Computed values

transition-state theory on ωB97M-V//r²SCAN+rVV10 predicts that the reaction Ru(dmpd)* + H2 → RuH* + Hdmpd on amorphous Si3N4 with 4.3 NH2 and 4.3 NH per nm², carrying the product of N-H* + Ru(dmpd)2 → N-Ru(dmpd)* + Hdmpd (cell footprint 1.16 nm², gas pressure set to 10 Pa) (remark: not checked against measurements; its edge-sharing tetrahedra may be unusually reactive; one patch of a glass that a learned potential made; the precursor's own reaction is doubtful; the slab has a lower form) has an Ea for desorption of the gaseous product (Arrhenius, 250 °C) of 1.87 eV and a common logarithm of k_des in s⁻¹ for the volatile product at 250 °C of 1.9.

transition-state theory on rev-vdW-DF2//r²SCAN+rVV10 gives the reaction [CHO2]* + Ru(tmm)(CO)3 → [CHO2]Ru(tmm)(CO)2* + CO (Ru(tmm)(CO)3 = tricarbonyl(trimethylenemethane)ruthenium) at a full inhibitor layer of HCOOH (bound by HCOOH → CHO2* + ½ H2; 6.7 per nm²) on bare Cu(111) (1.48 nm² cell, gas at 10 Pa) (remark: not checked against measurements; with estimated vibrations) an Ea for desorption of the gaseous product (Arrhenius, 250 °C) of 0.19 eV and a common logarithm of k_des in s⁻¹ for the volatile product at 250 °C of 12.7.

transition-state theory on rev-vdW-DF2//r²SCAN+rVV10 predicts that the reaction [C8H17O3P]H* + MoCl5 → [C8H17O3P]MoCl4* + HCl at a full inhibitor layer of octylphosphonic acid (bound by OctPO3H2 → PC8H18O3* + ½ H2; 5.0 per nm²) on clean TiN(100) (cell footprint 1.78 nm², gas pressure set to 10 Pa) (remark: not checked against measurements; with estimated vibrations) has an Ea for desorption of the gaseous product (Arrhenius, 400 °C) of 0.53 eV and a common logarithm of k_des in s⁻¹ for the volatile product at 400 °C of 12.7.

transition-state theory on r²SCAN+rVV10 predicts that the reaction Mo(PhEt)2 → Mo(PhEt)* + PhEt (Mo(PhEt)2 = bis(ethylbenzene)molybdenum) on wz-CoO(0001) with 5.7 bridging OH nm⁻², as a model of the native oxide on cobalt (cell footprint 1.40 nm², gas pressure set to 10 Pa) (remark: not checked against measurements) has an Ea for desorption of the gaseous product (Arrhenius, 250 °C) of 0.72 eV, a log10 of the pre-exponential factor for product desorption in s⁻¹ at 250 °C of 17.4 and a common logarithm of k_des in s⁻¹ for the volatile product at 250 °C of 10.4.